First-principles data

Q: What does r²SCAN give for rhombohedral In<sub>5</sub>GaAlN<sub>7</sub> (R3m, no. 160) (remark: doubtful: it includes the strain energy of another functional's geometry)?
A: The formation energy from the elements is -0.3 eV per atom.